Hf2ZrN2 (R3m) (at 5 GPa) was studied in LAK, where its reflectivity R(λ = 589 nm) equals 48.11 %, its refractive index at 589 nm equals 2.695, its optical extinction coefficient at a wavelength of 589 nm equals 2.669, its refractive index at 193 nm equals 2.447 and its optical extinction coefficient at a wavelength of 193 nm equals 1.438.
Within MVS, ferberite (FeWO4) (#13) (ε_biax = +0.75% in the (001) plane) is found to have a reflectivity R(λ = 589 nm) of 11.09 %, a refractive index at 589 nm of 1.974, an optical extinction coefficient at a wavelength of 589 nm of 0.189, a refractive index at 193 nm of 1.794 and an optical extinction coefficient at a wavelength of 193 nm of 1.255. When unstrained FeWO4 (ferberite, P2/c) is measured, the refractive index is 2.4 (at 671 nm).
Within r²SCAN+rVV10, In2AlP3 (#12) is found to have a reflectivity R(λ = 589 nm) of 49.55 %, a refractive index at 589 nm of 3.952, an optical extinction coefficient at a wavelength of 589 nm of 2.610, a refractive index at 193 nm of 1.115 and an optical extinction coefficient at a wavelength of 193 nm of 2.461.
Within PBEsol, Y2Pt3Pd3 (#47) is found to have a reflectivity R(λ = 589 nm) of 53.61 %, a refractive index at 589 nm of 5.144, an optical extinction coefficient at a wavelength of 589 nm of 2.570, a refractive index at 193 nm of 1.284 and an optical extinction coefficient at a wavelength of 193 nm of 2.061.
Within PBEsol, NiRu7 (P-6m2) (-1% biaxial strain in the (10-10) plane) is found to have a reflectivity R(λ = 589 nm) of 70.27 %, a refractive index at 589 nm of 4.902, an optical extinction coefficient at a wavelength of 589 nm of 5.578, a refractive index at 193 nm of 0.766 and an optical extinction coefficient at a wavelength of 193 nm of 2.693.
Ti2Ru6C (#225) was studied in r²SCAN, where its reflectivity R(λ = 589 nm) equals 62.52 % and its refractive index at 193 nm equals 1.367.
PbGe2Si5 (Pmm2) (at 2 GPa) was studied in r²SCAN+rVV10, where its reflectivity R(λ = 589 nm) equals 42.95 %, its refractive index at 193 nm equals 0.928 and its optical extinction coefficient at a wavelength of 193 nm equals 2.713.
MnB4 (Pnnm) (+2.25% uniaxial strain along [100]) was studied in vdW-DF2, where its reflectivity R(λ = 589 nm) equals 46.58 %, its refractive index at 589 nm equals 4.719, its optical extinction coefficient at a wavelength of 589 nm equals 1.622, its refractive index at 193 nm equals 2.134 and its optical extinction coefficient at a wavelength of 193 nm equals 1.926.
Within r²SCAN, HfZr2PtAu2Al3 (#38) (ε_biax = -3% in the (001) plane) is found to have a reflectivity R(λ = 589 nm) of 51.88 %, a refractive index at 589 nm of 3.564, an optical extinction coefficient at a wavelength of 589 nm of 2.966, a refractive index at 193 nm of 1.943 and an optical extinction coefficient at a wavelength of 193 nm of 2.115.
Sr2RuCoO6 (C2/m) was studied in r²SCAN, where its reflectivity R(λ = 589 nm) equals 34.40 %, its refractive index at 589 nm equals 2.063, its optical extinction coefficient at a wavelength of 589 nm equals 1.788, its refractive index at 193 nm equals 1.288 and its optical extinction coefficient at a wavelength of 193 nm equals 0.921.
Within PBEsol, NbCo2Si (#225) is found to have a reflectivity R(λ = 589 nm) of 53.55 %, an optical extinction coefficient at a wavelength of 589 nm of 2.631, a refractive index at 193 nm of 1.742 and an optical extinction coefficient at a wavelength of 193 nm of 2.457.
BeAu2F4 (#121) was studied in r²SCAN, where its reflectivity R(λ = 589 nm) equals 11.98 %, its refractive index at 589 nm equals 2.035, its optical extinction coefficient at a wavelength of 589 nm equals 0.191, its refractive index at 193 nm equals 1.609 and its optical extinction coefficient at a wavelength of 193 nm equals 0.593.